According to r²SCAN+U, Rb2Ni3PdF12 in No. 166 has a mean Bader basin volume (Rb) of 29.3 Å³, a mean Bader basin volume (Ni) of 8.6 Å³, a mean Bader basin volume (Pd) of 10.6 Å³ and a mean Bader basin volume (F) of 14.5 Å³.
According to r²SCAN, ZrNb3 in No. 71 has a mean Bader basin volume (Zr) of 16.4 Å³ and a mean Bader basin volume (Nb) of 20.1 Å³.
At the r²SCAN+rVV10 level, MgSb2Te4 in R-3m shows a mean Bader basin volume (Mg) of 6.9 Å³, a mean Bader basin volume (Sb) of 25.5 Å³ and a mean Bader basin volume (Te) of 40.1 Å³.
According to r²SCAN+U, Rb4PuF10 in No. 12 has a mean Bader basin volume (Rb) of 25.5 Å³, a mean Bader basin volume (Pu) of 13.9 Å³ and a mean Bader basin volume (F) of 15.9 Å³.
At the r²SCAN level, Ba2CaRuO6 in No. 225 shows a mean Bader basin volume (Ba) of 22.8 Å³, a mean Bader basin volume (Ca) of 10.6 Å³, a mean Bader basin volume (Ru) of 9.0 Å³ and a mean Bader basin volume (O) of 13.3 Å³.
At the r²SCAN+rVV10 level, Ce2Pb3Bi3 in No. 47 shows a mean Bader basin volume (Ce) of 23.4 Å³, a mean Bader basin volume (Pb) of 30.3 Å³ and a mean Bader basin volume (Bi) of 33.5 Å³.
At the r²SCAN level, Sc3Pt5 in Cmmm shows a mean Bader basin volume (Sc) of 9.5 Å³ and a mean Bader basin volume (Pt) of 21.0 Å³.
At the r²SCAN+U+rVV10 level, KMnInCl4 in No. 11 shows a mean Bader basin volume (K) of 21.2 Å³, a mean Bader basin volume (Mn) of 13.5 Å³, a mean Bader basin volume (In) of 30.5 Å³ and a mean Bader basin volume (Cl) of 34.0 Å³.
According to r²SCAN, LaZnPO in No. 129 has a mean Bader basin volume (La) of 19.6 Å³, a mean Bader basin volume (Zn) of 13.4 Å³, a mean Bader basin volume (P) of 26.4 Å³ and a mean Bader basin volume (O) of 13.1 Å³.
At the r²SCAN level, Ni3CoSe6 in No. 146 shows a mean Bader basin volume (Ni) of 10.8 Å³, a mean Bader basin volume (Co) of 10.5 Å³ and a mean Bader basin volume (Se) of 21.6 Å³.
At the r²SCAN level, MoPdPt4 in No. 12 shows a mean Bader basin volume (Mo) of 12.5 Å³, a mean Bader basin volume (Pd) of 13.8 Å³ and a mean Bader basin volume (Pt) of 16.1 Å³.
According to r²SCAN+rVV10, C30H38N6O4 in No. 2 has a mean Bader basin volume (C) of 9.1 Å³, a mean Bader basin volume (H) of 6.1 Å³, a mean Bader basin volume (O) of 17.5 Å³ and a mean Bader basin volume (N) of 13.9 Å³.
At the r²SCAN+rVV10 level, Ba3EuBr4F4 in No. 99 shows a mean Bader basin volume (Ba) of 24.0 Å³, a mean Bader basin volume (Eu) of 19.7 Å³, a mean Bader basin volume (Br) of 35.0 Å³ and a mean Bader basin volume (F) of 13.9 Å³.
At the r²SCAN level, Sc6PdZn3 in No. 11 shows a mean Bader basin volume (Sc) of 13.4 Å³, a mean Bader basin volume (Pd) of 31.7 Å³ and a mean Bader basin volume (Zn) of 27.6 Å³.
At the r²SCAN level, Li3Nd3W2O12 in Ia-3d shows a mean Bader basin volume (Li) of 2.9 Å³, a mean Bader basin volume (Nd) of 15.9 Å³, a mean Bader basin volume (W) of 8.6 Å³ and a mean Bader basin volume (O) of 14.2 Å³.
At the r²SCAN level, LuNiGa2 in No. 63 shows a mean Bader basin volume (Lu) of 14.6 Å³, a mean Bader basin volume (Ni) of 15.6 Å³ and a mean Bader basin volume (Ga) of 17.3 Å³.
At the r²SCAN level, Y2CoGa in No. 11 shows a mean Bader basin volume (Y) of 17.9 Å³, a mean Bader basin volume (Co) of 25.1 Å³ and a mean Bader basin volume (Ga) of 28.3 Å³.
At the r²SCAN+rVV10 level, BaSnS2 in No. 31 shows a mean Bader basin volume (Ba) of 26.2 Å³, a mean Bader basin volume (Sn) of 25.5 Å³ and a mean Bader basin volume (S) of 31.1 Å³.
At the r²SCAN level, Ba2Pd3Sn4Bi in No. 115 shows a mean Bader basin volume (Ba) of 27.2 Å³, a mean Bader basin volume (Pd) of 25.0 Å³, a mean Bader basin volume (Sn) of 26.1 Å³ and a mean Bader basin volume (Bi) of 30.7 Å³.
According to r²SCAN, UOsB4 in Cmmm has a mean Bader basin volume (U) of 16.4 Å³, a mean Bader basin volume (Os) of 14.6 Å³ and a mean Bader basin volume (B) of 7.6 Å³.
According to r²SCAN, V4Mo3Cr2 in C2/m has a mean Bader basin volume (V) of 11.2 Å³, a mean Bader basin volume (Mo) of 17.2 Å³ and a mean Bader basin volume (Cr) of 12.8 Å³.
According to r²SCAN, YRh2Ga in No. 123 has a mean Bader basin volume (Y) of 12.6 Å³, a mean Bader basin volume (Rh) of 19.2 Å³ and a mean Bader basin volume (Ga) of 14.6 Å³.
According to r²SCAN, PdPt2Ag4 in No. 166 has a mean Bader basin volume (Pd) of 16.0 Å³, a mean Bader basin volume (Pt) of 18.4 Å³ and a mean Bader basin volume (Ag) of 15.8 Å³.
At the r²SCAN level, Sr2Ni4GeAs3 in No. 115 shows a mean Bader basin volume (Sr) of 16.9 Å³, a mean Bader basin volume (Ni) of 14.1 Å³, a mean Bader basin volume (Ge) of 17.9 Å³ and a mean Bader basin volume (As) of 21.0 Å³.
At the r²SCAN+rVV10 level, Tl9GdTe6 in No. 87 shows a mean Bader basin volume (Tl) of 29.3 Å³, a mean Bader basin volume (Gd) of 19.1 Å³ and a mean Bader basin volume (Te) of 39.5 Å³.
According to r²SCAN, Zr2Mn3Ga in R-3m has a mean Bader basin volume (Zr) of 16.5 Å³, a mean Bader basin volume (Mn) of 16.4 Å³ and a mean Bader basin volume (Ga) of 18.6 Å³.
According to r²SCAN, Al2S3 in No. 12 has a mean Bader basin volume (Al) of 4.7 Å³ and a mean Bader basin volume (S) of 26.9 Å³.
According to r²SCAN, Y2Zr2O7 in No. 12 has a mean Bader basin volume (Y) of 13.4 Å³, a mean Bader basin volume (Zr) of 11.7 Å³ and a mean Bader basin volume (O) of 18.5 Å³.
According to r²SCAN, KAsP2O8 in No. 147 has a mean Bader basin volume (K) of 21.2 Å³, a mean Bader basin volume (As) of 5.5 Å³, a mean Bader basin volume (P) of 2.8 Å³ and a mean Bader basin volume (O) of 15.0 Å³.
At the r²SCAN level, Au5InSi in No. 123 shows a mean Bader basin volume (Au) of 20.1 Å³, a mean Bader basin volume (In) of 15.7 Å³ and a mean Bader basin volume (Si) of 10.8 Å³.
At the r²SCAN level, LaYInSn in Amm2 shows a mean Bader basin volume (La) of 26.2 Å³, a mean Bader basin volume (Y) of 20.1 Å³, a mean Bader basin volume (In) of 35.5 Å³ and a mean Bader basin volume (Sn) of 39.7 Å³.
According to r²SCAN+rVV10, C14H21NO in No. 4 has a mean Bader basin volume (C) of 8.2 Å³, a mean Bader basin volume (H) of 6.7 Å³, a mean Bader basin volume (O) of 18.5 Å³ and a mean Bader basin volume (N) of 10.8 Å³.